## B2 LiPd, (111) biaxial strain, ε = +3%
MS-B86bl results
density of states within about 0.2 eV of the Fermi energy: 0.378 states/eV per atom
average band velocity magnitude at EF: 7.336 10⁵ m/s
E_strain: 11.34 meV per atom
direction-averaged in-plane stress σip (positive for tension): 4.902 GPa

## MnBi2 (Pnnm, orthorhombic), using the MnSb2 cell parameters
r²SCAN results
density of states within about 0.2 eV of the Fermi energy: 0.644 states/eV per atom
spin polarisation of the electronic states near the Fermi level: -59.00 %
maximum spin magnetic moment on a single atom: 2.413 μ_B

## TaIr (Cmcm, orthorhombic)
LDA results
density of states within about 0.2 eV of the Fermi energy: 0.590 states/eV per atom
average band velocity magnitude at EF: 4.393 10⁵ m/s

## MgAgSn2 (P4/mmm, tetragonal)
rMS-RPBEl results
density of states within about 0.2 eV of the Fermi energy: 0.353 states/eV per atom
average band velocity magnitude at EF: 10.55 10⁵ m/s

## Ti2As (P4/nmm, tetragonal), using the Sc2As cell parameters
mBEEF results
density of states within about 0.2 eV of the Fermi energy: 1.129 states/eV per atom

## Ag2Ni3Zn (P4/mmm, tetragonal)
HSE06 results
remark: doubtful: it relaxed to a cell whose proportions differ from the given one's by over 8%
density of states within about 0.2 eV of the Fermi energy: 0.270 states/eV per atom
polycrystalline shear modulus in the Voigt-Reuss-Hill approximation: 47.92 GPa
modulus of elasticity (Hill average): 128.7 GPa
elastic tensor component C11: 166.4 GPa
elastic tensor component C12: 116.5 GPa
elastic tensor component C13: 127.5 GPa

## NbHfB2 (Amm2, orthorhombic), using the NbWB2 cell parameters
r²SCAN results
density of states within about 0.2 eV of the Fermi energy: 0.320 states/eV per atom
average band velocity magnitude at EF: 5.500 10⁵ m/s
orientationally averaged unscreened plasma frequency: 5.250 eV
ρ0λ averaged over transport directions: 11.30 10⁻¹⁶ Ω m²

## Sn2GeC5 (Pm, monoclinic)
r²SCAN results
density of states within about 0.2 eV of the Fermi energy: 0.262 states/eV per atom

## ZrAuCu4 (F-43m, cubic), (111) biaxial strain, ε∥ = +1.6%, ε⊥ = 0
r²SCAN+SOC results
density of states within about 0.2 eV of the Fermi energy: 0.533 states/eV per atom
E_strain: 8.155 meV per atom
direction-averaged in-plane stress σip (positive for tension): 5.658 GPa

## Zr2GaSb3 (P-4m2, tetragonal)
SCAN results
density of states within about 0.2 eV of the Fermi energy: 0.352 states/eV per atom

## Y3RuNi2 (P4/mmm)
optB88-vdW results
density of states within about 0.2 eV of the Fermi energy: 0.546 states/eV per atom

## Ni5Au (P4/mmm)
optB88-vdW results
density of states within about 0.2 eV of the Fermi energy: 1.602 states/eV per atom
spin polarisation of the electronic states near the Fermi level: -74.49 %
maximum spin magnetic moment on a single atom: 0.606 μ_B

## HfCu2 (P6/mmm, hexagonal), (0001) biaxial strain, ε = +2.25%
HSE06 results
density of states within about 0.2 eV of the Fermi energy: 0.424 states/eV per atom
average band velocity magnitude at EF: 5.354 10⁵ m/s
direction-averaged in-plane stress σip (positive for tension): 6.071 GPa

## BaAuCu (P-6m2)
HSE06 results
density of states within about 0.2 eV of the Fermi energy: 0.371 states/eV per atom
average band velocity magnitude at EF: 5.520 10⁵ m/s
polycrystalline shear modulus in the Voigt-Reuss-Hill approximation: 18.88 GPa
modulus of elasticity (Hill average): 49.34 GPa
elastic tensor component C11: 75.45 GPa
elastic tensor component C12: 40.53 GPa

## TaAg (P4/mmm, tetragonal)
r²SCAN+rVV10 results
density of states within about 0.2 eV of the Fermi energy: 0.803 states/eV per atom
average band velocity magnitude at EF: 5.881 10⁵ m/s
orientationally averaged unscreened plasma frequency: 7.065 eV
ωp (basal plane): 7.846 eV
intraband plasma frequency ωp (E ∥ c): 5.158 eV
ρ0λ averaged over transport directions: 6.678 10⁻¹⁶ Ω m²

## Ta3Cr2 (R-3m, rhombohedral)
HSE06 results
density of states within about 0.2 eV of the Fermi energy: 0.460 states/eV per atom
polycrystalline shear modulus in the Voigt-Reuss-Hill approximation: 95.89 GPa
modulus of elasticity (Hill average): 251.8 GPa
elastic tensor component C11: 339.3 GPa
elastic tensor component C12: 170.5 GPa
elastic tensor component C13: 178.7 GPa

## MgLuCu3Ag (R3m, rhombohedral), using the MgScCu3Ag cell parameters
r²SCAN+SOC results
density of states within about 0.2 eV of the Fermi energy: 0.466 states/eV per atom

## L12 ZrRh3, (111) biaxial strain, ε = +1.2%
HSE03 results
density of states within about 0.2 eV of the Fermi energy: 0.626 states/eV per atom
average band velocity magnitude at EF: 5.744 10⁵ m/s
E_strain: 6.346 meV per atom
direction-averaged in-plane stress σip (positive for tension): 5.507 GPa

## Ag3Al (I4/mmm)
rev-vdW-DF2 results
density of states within about 0.2 eV of the Fermi energy: 0.310 states/eV per atom
average band velocity magnitude at EF: 11.42 10⁵ m/s

## ordered ScSe0.5S0.5 (R3m, rhombohedral)
PBEsol results
density of states within about 0.2 eV of the Fermi energy: 0.490 states/eV per atom
average band velocity magnitude at EF: 2.978 10⁵ m/s
polycrystalline shear modulus in the Voigt-Reuss-Hill approximation: 56.15 GPa
modulus of elasticity (Hill average): 141.5 GPa
elastic tensor component C11: 161.1 GPa
elastic tensor component C12: 49.97 GPa

## ScLa2Zn3 (P4/mmm, tetragonal)
r²SCAN results
density of states within about 0.2 eV of the Fermi energy: 0.966 states/eV per atom
orientationally averaged unscreened plasma frequency: 3.760 eV
ωp (basal plane): 4.171 eV
intraband plasma frequency ωp (E ∥ c): 2.758 eV
ρ0λ averaged over transport directions: 13.56 10⁻¹⁶ Ω m²
resistivity–mean free path product in the basal plane: 11.00 10⁻¹⁶ Ω m²

## Au4AgSn3 (Pmm2), -2% uniaxial strain along [001]
PBEsol results
density of states within about 0.2 eV of the Fermi energy: 0.380 states/eV per atom

## In3SbTe2 (Immm, orthorhombic), under an applied pressure of 2 GPa
HISS+SOC results
density of states within about 0.2 eV of the Fermi energy: 0.234 states/eV per atom

## IrPt2Al2 (P-3m1, trigonal), under an applied pressure of 10 GPa
vdW-DF3-opt1 results
density of states within about 0.2 eV of the Fermi energy: 0.230 states/eV per atom

## Zr2As (P4/nmm, tetragonal)
r²SCAN+rVV10 results
density of states within about 0.2 eV of the Fermi energy: 0.545 states/eV per atom

## LuTi2Ga4 (I4/mmm, tetragonal), under uniaxial strain of +2.4% in the [001] direction
rMS-RPBEl results
density of states within about 0.2 eV of the Fermi energy: 0.804 states/eV per atom
E_strain: 5.263 meV per atom
uniaxial stress (tension positive): 3.862 GPa

## VCuZn6 (P4/mmm, tetragonal)
TASK results
density of states within about 0.2 eV of the Fermi energy: 0.355 states/eV per atom

## Hf2PbC (P63/mmc), -1.5% biaxial strain in the (0001) plane
N12 results
density of states within about 0.2 eV of the Fermi energy: 0.415 states/eV per atom
E_strain: 6.793 meV per atom
direction-averaged in-plane stress σip (positive for tension): -3.641 GPa

## MgHfFe4 (F-43m, cubic)
r²SCAN results
density of states within about 0.2 eV of the Fermi energy: 0.981 states/eV per atom
spin polarisation of the electronic states near the Fermi level: -62.24 %
maximum spin magnetic moment on a single atom: 2.457 μ_B

## In2Al (C2/m)
r²SCAN results
density of states within about 0.2 eV of the Fermi energy: 0.420 states/eV per atom

## CoIn (Pm-3m, cubic), using the RhIn cell parameters
WC results
density of states within about 0.2 eV of the Fermi energy: 0.913 states/eV per atom
average band velocity magnitude at EF: 3.543 10⁵ m/s
spin polarisation of the electronic states near the Fermi level: -17.03 %
maximum spin magnetic moment on a single atom: 0.667 μ_B

## TiNbN2 (I4_1/amd, tetragonal)
r²SCAN results
density of states within about 0.2 eV of the Fermi energy: 0.443 states/eV per atom